Simulation summary

scandium molybdenum silicide (ScMoSi) [Pnma, No. 62]
functional: linear response in PBEsol
total EPC strength: 0.26

zirconium zinc oxide (Zr4Zn2O) [C2/m, No. 12]
functional: linear response in r2SCAN
total EPC strength: 0.81

PrPdSn [P-62m]
functional: linear response in r2SCAN
total EPC strength: 0.19

Sc2AsS [R-3m]
functional: linear response in r2SCAN
total EPC strength: 0.32

Sc-Cu compound ScCu2 [Imma, No. 74]
functional: linear response in r2SCAN
total EPC strength: 0.55

niobium zinc silicide (Nb4ZnSi) [P4/mcc, No. 124]
functional: linear response in PBEsol
total EPC strength: 0.57

TiVB4 [P6/mmm]
functional: linear response in r2SCAN
total EPC strength: 0.30

copper titanium selenide (Cu3TiSe4) [P-43m, No. 215]
functional: linear response in r2SCAN
total EPC strength: 0.56

PtGe2 [Pnnm]
functional: linear response in r2SCAN
total EPC strength: 0.45

B2 ruthenium monosilicide
functional: linear response in r2SCAN
total EPC strength: 0.15

V5B6 [Cmmm]
functional: linear response in r2SCAN
total EPC strength: 0.24

Er-Ni-Sn compound Er2NiSn6 [Cmmm, No. 65]
functional: linear response in r2SCAN
total EPC strength: 0.309

V3GaC [Cmcm]
functional: linear response in r2SCAN
total EPC strength: 0.51

Rh-Ir compound Rh8Ir [I4/mmm, No. 139]
functional: linear response in r2SCAN
total EPC strength: 0.41

Tb-Ni-Ga compound TbNiGa4 [Cmcm, No. 63]
functional: linear response in r2SCAN
total EPC strength: 0.46

Cs-K compound Cs2K [I4/mmm, No. 139]
functional: linear response in r2SCAN
total EPC strength: 0.15